Simulation summary

1. F6 K2 Zr1 (space group C2/c): HSE06, on the structure from r²SCAN+rVV10 optical dielectric constant ε∞ calculated with HSE06 2.20